Calculated properties

[r²SCAN] Bi₂LaCa₂OSe₅ (P3m1), (0001) surface plane (remark: on the O side of (0001), O next to La, H to O): H₂O dissociated-state energy with the fragments next to each other (r2SCAN meta-GGA) = -1.14 eV
[r²SCAN] Al₁₇Co₆Fe₂Ge₃ (Amm2), (100) surface plane (remark: on the second side of (100), O next to Al, H to Co): H₂O dissociated-state energy with the fragments next to each other (r2SCAN meta-GGA) = -1.78 eV